Simulation summary

compound & symmetry & case & theory & remark & result \\
\hline
amorphous In-Ga-Zn oxide (In:Ga:Zn = 10:1:1) & - & O atom (bonded to 2 In and 1 Ga; 2.94 Å from the defect) at an O vacancy (charge 0; the missing O was bonded to 3 In; nearest metals In at 1.4 Å, In at 2.1 Å, In at 2.2 Å, In at 3.2 Å and In at 3.6 Å) & LAK on r²SCAN geometries & such values missed their lab check; a learned potential made the glass & NQCC C_Q for ¹⁷O 5.18 MHz \\
methyl-functionalized amorphous SiO2 (model of SiOCH) with 2.8 Si-CH3/nm² and 1.4 OH/nm² & - & reaction O-H* + Ru(EtCp)(dmpd) → O-Ru(dmpd)* + EtCpH (Ru(EtCp)(dmpd) = (2,4-dimethylpentadienyl)(ethylcyclopentadienyl)ruthenium), cell footprint 1.45 nm² & optB88-vdW//r²SCAN+rVV10 & r2SCAN+rVV10 missed its lab check on barriers; one patch of a glass that a learned potential made; the slab may have a lower form & activation energy from the adsorbed state 1.64 eV; ETS − E(separated reactants) 0.45 eV \\
the reaction Mo(CH3C(CH2)(CH3)N)((CH3)3CN)* → Mo((CH3)3CN)* + CH3C(CH2)(CH3)N* on Mo(110) & - & - & rev-vdW-DF2 & this method puts whole depositions too far uphill; a ligand is bound by another atom than usual; a bond is so stretched that an adsorbate may be little more than its pieces & energy change of the surface reaction, each species adsorbed on its own 0.12 eV \\
polar orthorhombic (Pca21) ZrO2 with Lu on 18.8% of the cation sites and compensating vacancies on 4.69% of the O sites & - & σ = 0, Zr26Lu6O61 SQS (one configuration), monodomain, direction 1 = longest axis, direction 3 = +P defined from the fluorite structure & DFT (r2SCAN) & not checked against measurements; the polar phase is strongly distorted & e31 0.43 C/m²; e32 -0.81 C/m²; e15 0.16 C/m²; e24 0.59 C/m² \\
Si2N2O & Cmc21 & vacancy of O next to a vacancy of Si, charge 0, spin 1, about C1 symmetry, nucleus: Si with 1 O at 1.62 Å and 3 N at 1.70 to 1.74 Å, 3.4 Å from the atom with the most spin & DD-PBE0 on HSE06 geometries & the ground state is unsure & local spin population from Voronoi analysis 0.004 electrons \\
Au substituting for Si at the Σ5 (210)[001] symmetric tilt grain boundary in diamond-cubic Si & - & charge state q = 0, one solute per 0.99 nm² of boundary & DFT (r2SCAN) & not checked against measurements & segregation energy at the preferred site with respect to the substitutional position in bulk Si (negative = exothermic) -0.69 eV \\
gas-phase dissociative ionization e⁻ + VMe2 → VMe⁺ + CH3 + 2 e⁻ & - & - & B2GP-PLYP-D3(BJ)//ωB97X-D3(BJ) & not checked against measurements; a structure keeps a stray imaginary mode & Eth (thermochemical, 0 K) 9.05 eV \\
clean GaSb(110) & - & reaction As (adatom) + Sb (top layer) → As (top layer) + Sb (adatom) (an adatom's exchange into the top layer), 1.58 nm² cell & r²SCAN+rVV10 & not checked against measurements & reaction energy, E(products) − E(reactants) -0.12 eV \\
ZnInGaO4 & No. 160 & beryllium substitutional on zinc, ordered structure, neutral defect, directionally averaged & HSE06 (partly with r²SCAN force constants) + T-matrix and Boltzmann transport & the same calculation in r2SCAN missed its lab check; the real, disordered material conducts heat much less well & defect density threshold for 10% suppression of κph at T = 300 K 1.1e+20 per cm³ \\
bare (111)-oriented iridium surface & - & surface Ir atom (bonded to 9 Ir, and to Cl of the adsorbate; level with the adsorbate-free surface's top heavy atom; one of 3 alike) beside reacted HCl (split into Cl (on Ir) and H (on Ir)), θ = 0.98 nm⁻² & r²SCAN on r²SCAN+rVV10 geometries & other products may be lower & ground-state q_Bader(Ir) 0.04 e; final-state Bader charge of Ir, including the core-hole charge -0.11 e \\
TiN (100), bare & - & (2,4-dimethylpentadienyl)(ethylcyclopentadienyl)ruthenium adsorbed on a full inhibitor layer of acetylacetone (enol) (bound by Hacac → C5H7O2* + ½ H2; 3.4 per nm²), cell footprint 1.78 nm² & optB88-vdW//r²SCAN+rVV10 & not checked against measurements; its electronic state is in doubt & energy change on adsorption of the intact molecule (negative if bound) -0.76 eV \\
4H-SiC & - & molybdenum interstitial, polytype 4H, charge state 0, defect conc. 1E20/cm³ & HSE06 (partly with r²SCAN force constants) + T-matrix and Boltzmann transport & the same calculation in r2SCAN missed its lab check; from a small supercell, whose images affect the defect strongly & avg. phonon-defect relaxation rate 1/τ_def (f = 2 THz) 1.1 ns⁻¹; avg. phonon-defect relaxation rate 1/τ_def (f = 3 THz) 6.7 ns⁻¹; avg. phonon-defect relaxation rate 1/τ_def (f = 4 THz) 28 ns⁻¹; avg. phonon-defect relaxation rate 1/τ_def (f = 6 THz) 230 ns⁻¹; avg. phonon-defect relaxation rate 1/τ_def (f = 8 THz) 230 ns⁻¹; avg. phonon-defect relaxation rate 1/τ_def (f = 12 THz) 180 ns⁻¹ \\
isolated neutral Ge–Ir atom pair & - & lowest-energy state found, with respect to the isolated atoms & scalar-relativistic CCSD(T) & not checked against measurements; lacks spin-orbit coupling, which matters here & potential energy of interaction with the atoms 1 Å apart 189.3 eV; potential energy of interaction with the atoms 1.1 Å apart 118.1 eV; potential energy of interaction with the atoms 1.2 Å apart 72.64 eV; potential energy of interaction with the atoms 1.3 Å apart 43.92 eV; potential energy of interaction with the atoms 1.4 Å apart 25.66 eV; potential energy of interaction with the atoms 1.5 Å apart 14.00 eV \\
polar orthorhombic (Pca21) HfO2 with Sr on 3.12% of the cation sites and compensating vacancies on 1.56% of the O sites & - & (111) film at +3% biaxial strain, one quasi-random Hf31SrO63 cell, single domain, axis 1 the long one and 3 along the polarization as counted from fluorite & DFT (r2SCAN) & not checked against measurements; functionals disagree widely & clamped-film piezoelectric coefficient d33,f along the film normal -2.58 pm/V \\
a-In-Zn-O (cation ratio In:Zn = 1:2) & - & Zn atom (bonded to 4 O; 2.79 Å from the defect) at interstitial H (charge -1; as H on metal; nearest metals Zn at 1.6 Å, In at 1.9 Å, Zn at 2.7 Å, Zn at 2.8 Å and Zn at 2.8 Å) & DFT (r2SCAN) & not checked against measurements; a learned potential made the glass; the structure isn't a minimum in HSE06; usually not the lowest form at this charge; without the cell's charged background, about 0.2 eV higher per unit of positive charge; with the core hole its sign may differ & ΔEB(Zn 1s, initial state) with respect to the pristine-film Zn average 0.04 eV; initial-state chemical shift of the Zn 1s XPS binding energy from the same atom's defect-free value 0.02 eV \\
Rh(211) with adsorbed BO & - & - & rev-vdW-DF2 & - & q_Bader(ads) -0.25 e; Δφ on adsorption at 1.07 nm² per adsorbate 0.16 eV; highest harmonic vibrational frequency of the adsorbate 1220 cm^-1 \\